DFT results

Ti2Pd2GaSb (I-42d); SevenNet-0 (machine-learned potential); shear modulus (Hill average): 15.23 GPa; Young's modulus (Hill average): 43.75 GPa; elastic constant C11: 132.6 GPa; elastic constant C12: 104.1 GPa; elastic constant C13: 104.1 GPa; elastic constant C33: 134.6 GPa
CuNa2As (Cmcm, No. 63); r2SCAN; shear modulus (Hill average): 20.85 GPa; Young's modulus (Hill average): 51.99 GPa; Poisson's ratio (Hill average): 0.247; longitudinal speed of sound in a polycrystal: 4.106 km/s; transverse speed of sound in a polycrystal: 2.380 km/s; elastic Debye temperature: 285.9 K
Ti2In2O7 (C2/m, No. 12); PBEsol; shear modulus (Hill average): 42.79 GPa; Young's modulus (Hill average): 116.1 GPa; Poisson's ratio (Hill average): 0.356; longitudinal speed of sound in a polycrystal: 6.306 km/s; transverse speed of sound in a polycrystal: 2.980 km/s
AlGaZn2Ca (Imm2, No. 44); MACE-MPA-0 (machine-learned potential); shear modulus (Hill average): 30.93 GPa; Young's modulus (Hill average): 77.85 GPa; Poisson's ratio (Hill average): 0.259; longitudinal speed of sound in a polycrystal: 4.552 km/s; transverse speed of sound in a polycrystal: 2.597 km/s; elastic Debye temperature: 319.9 K
Au8WMo3 (Imm2, No. 44); EAM (force field); shear modulus (Hill average): 29.94 GPa; Young's modulus (Hill average): 84.39 GPa; highest zone-centre vibration of the computed cell: 160.1 cm⁻¹; energy of mixing from MoAu2 and WAu2 in the Cmcm structure: 1.507 meV/atom; Poisson's ratio (Hill average): 0.409; longitudinal speed of sound in a polycrystal: 3.464 km/s
SnSi5Ge8 (Cm, No. 8); MACE-MPA-0 (machine-learned potential); shear modulus (Hill average): 37.59 GPa; Young's modulus (Hill average): 96.09 GPa; highest zone-centre vibration of the computed cell: 331.3 cm⁻¹; energy of mixing from Sn3Ge4 and Si3Ge4 in the C2/m structure: 16.13 meV/atom; Poisson's ratio (Hill average): 0.278; Vickers hardness (empirical estimate): 5.676 GPa
Zn8S5Te3 (Cm); PBEsol; shear modulus (Hill average): 28.44 GPa; Young's modulus (Hill average): 74.33 GPa; Poisson's ratio (Hill average): 0.307
AgKO2 (P2/m, No. 10); SevenNet-l3i5 (machine-learned potential); shear modulus (Hill average): 15.26 GPa; Young's modulus (Hill average): 40.48 GPa; Poisson's ratio (Hill average): 0.327; longitudinal speed of sound in a polycrystal: 3.694 km/s; transverse speed of sound in a polycrystal: 1.874 km/s; elastic Debye temperature: 242.7 K